HSE06 hybrid DFT predicts that Co2FeGa (space group P4/mmm, No. 123) has a transverse speed of sound in a polycrystal of 3.305 km/s and an elastic Debye temperature of 473.8 K.